Hartree-Fock predicts that orthorhombic CaMgC₃ (space group Pmn2₁, No. 31) has a shear modulus (Hill average) of 33.73 GPa, a Young's modulus (Hill average) of 87.50 GPa, a highest zone-centre vibration of the computed cell of 1849 cm⁻¹, a Poisson's ratio (Hill average) of 0.297, a longitudinal speed of sound in a polycrystal of 7.373 km/s and a transverse speed of sound in a polycrystal of 3.961 km/s. PET-MAD-S 1.6 (machine-learned potential) gives tetragonal LaYBi (space group P4/nmm, No. 129) a shear modulus (Hill average) of 28.01 GPa, a Young's modulus (Hill average) of 72.28 GPa, an elastic constant C11 of 86.69 GPa, an elastic constant C12 of 53.00 GPa, an elastic constant C13 of 30.24 GPa and an elastic constant C33 of 116.4 GPa. PET-MAD-S 1.6 (machine-learned potential) predicts that rhombohedral SrPdGa₂ (space group R-3m, No. 166) has a shear modulus (Hill average) of 21.84 GPa, a Young's modulus (Hill average) of 58.51 GPa, an elastic constant C11 of 116.7 GPa, an elastic constant C12 of 61.71 GPa, an elastic constant C13 of 31.51 GPa and an elastic constant C33 of 82.98 GPa. rVV10 predicts that AlGa3Ge4Se4 (space group Pm) has a shear modulus (Hill average) of 20.72 GPa, a Young's modulus (Hill average) of 52.35 GPa, a highest zone-centre vibration of the computed cell of 358.2 cm⁻¹, an energy of mixing from GaGeSe and AlGeSe in the R-3m structure of -1.758 meV/atom and a Poisson's ratio (Hill average) of 0.263. PET-OMat-S (machine-learned potential) predicts that TiTaMo4 (space group Cmmm) has a shear modulus (Hill average) of 79.80 GPa, a Young's modulus (Hill average) of 213.1 GPa, a Poisson's ratio (Hill average) of 0.335, a longitudinal speed of sound in a polycrystal of 5.536 km/s, a transverse speed of sound in a polycrystal of 2.757 km/s and an elastic Debye temperature of 364.4 K. PET-OMat-S (machine-learned potential) predicts that orthorhombic Y₃SnTe₂ (space group Immm, No. 71) has a shear modulus (Hill average) of 29.41 GPa, a Young's modulus (Hill average) of 75.32 GPa and a Poisson's ratio (Hill average) of 0.281. Stillinger-Weber (force field) gives tetragonal Hg₅Se₂Te₃ (space group I-4m2, No. 119) a shear modulus (Hill average) of 15.75 GPa, a Young's modulus (Hill average) of 42.37 GPa, an elastic constant C11 of 68.42 GPa, an elastic constant C12 of 30.58 GPa, an elastic constant C13 of 37.91 GPa and an elastic constant C33 of 61.27 GPa. EAM (force field) predicts that tetragonal Au₄Cu (space group I4/m, No. 87) has a shear modulus (Hill average) of 17.18 GPa, a Young's modulus (Hill average) of 50.09 GPa, a Poisson's ratio (Hill average) of 0.458, a longitudinal speed of sound in a polycrystal of 3.489 km/s, a transverse speed of sound in a polycrystal of 0.973 km/s and an elastic Debye temperature of 132.3 K.